According to DFT-r2SCAN, tetragonal intermetallic Ti2PdPt9 (P4/mmm) has a reflectance (450 nm) of 66 %, a reflectance (550 nm) of 65 %, a reflectance (633 nm) of 65 % and a reflectance (650 nm) of 65 %.
At the r2SCAN+rVV10 level, rhombohedral magnesium indium arsenide MgInAs (R-3m) shows a reflectance (450 nm) of 51 %, a reflectance (550 nm) of 52 %, a reflectance (633 nm) of 49 % and a reflectance (650 nm) of 50 %.
At the DFT-r2SCAN level, orthorhombic nickel palladium telluride NiPdTe (Pnma) shows a reflectance (450 nm) of 44 %, a reflectance (550 nm) of 52 %, a reflectance (633 nm) of 56 % and a reflectance (650 nm) of 56 %.
At the DFT-r2SCAN level, VFe4Ni3 (Immm) shows a reflectance (450 nm) of 63 %, a reflectance (550 nm) of 66 %, a reflectance (633 nm) of 66 % and a reflectance (650 nm) of 66 %.
At the DFT-r2SCAN level, BaPd3Sb (Imma) shows a reflectance (450 nm) of 51 %, a reflectance (550 nm) of 48 %, a reflectance (633 nm) of 52 % and a reflectance (650 nm) of 51 %.
At the DFT-r2SCAN level, orthorhombic palladium bismuth telluride Pd2Bi2Te (Cmc21) shows a reflectance (450 nm) of 60 %, a reflectance (550 nm) of 63 %, a reflectance (633 nm) of 65 % and a reflectance (650 nm) of 65 %.
According to DFT-r2SCAN, LaGa2Al2 (P4/nmm) has a reflectance (450 nm) of 62 %, a reflectance (550 nm) of 59 %, a reflectance (633 nm) of 61 % and a reflectance (650 nm) of 61 %.
At the DFT-r2SCAN level, Mg3NiIn (Pmma) shows a reflectance (450 nm) of 72 %, a reflectance (550 nm) of 70 %, a reflectance (633 nm) of 68 % and a reflectance (650 nm) of 69 %.